Task: estimate the r2SCAN+rVV10 result for As substituting for Te (As_Te) (site 5 of 7) in trigonal ordered W0.25Mo0.75Se0.25Te1.75 [P3m1] (1 in 28).
Answer: substitution energy 0.7 eV

Task: estimate the SevenNet-0 (machine-learned potential) result for Cl substituting for Te (Cl_Te) (next to 1 Hf and 2 Ti) in monoclinic ordered Hf0.5Ti0.5SeTe [Pm] (1 in 8) (remark: doubtful: it includes the strain energy of another functional's geometry).
Answer: substitution energy -1.3 eV

Task: estimate the PET-OMat-S (machine-learned potential) result for Ga substituting for Nb (Ga_Nb) in trigonal NbSi3C4 [P3m1] (1 in 4).
Answer: substitution energy 0.1 eV

Task: estimate the PET-OMat-S+D3(BJ) (machine-learned potential) result for Ge substituting for Al in In2GaAlP4 [P3m1] (1 in 4).
Answer: substitution energy 1.4 eV